According to optB88-vdW//rev-vdW-DF2, O₃* → O₂* + O* on Ru(0001) precovered with 9.8 O/nm² (surface cell area 1.02 nm²) (remark: the same calculation in rev-vdW-DF2 missed its lab check on clean surfaces' barriers; no saddle was found on the path) has a maximum energy along the proposed path relative to the separately adsorbed products of 2.14 eV and an apparent barrier along the proposed path, referenced to the gas-phase reactant of -2.68 eV.